First-principles data

compound & space group & theory & remark & result \\
\hline
Dy3YN4 & P6_3/mmc & HSE06 & 4f levels left out & computed direct band gap 1.80 eV; computed band-gap energy (incl. SOC) 1.52 eV \\
K3Pd8Hg & P3m1 & r²SCAN & - & crystal density 8.36 g/cm³; energy relative to competing phases 105 meV/atom; cohesive energy (E_coh) 3.00 eV/atom; electronic DOS g(EF) 0.82 per eV per atom \\